DFT results

Al2B4N3P3 (space group C222, #21) | PET-OMat-S (machine-learned potential) | formation energy: -0.40 eV per atom